Computed values

With r2SCAN, we obtain for monoclinic Sn4IrRh2 (C2/m) a bulk modulus of 99 GPa.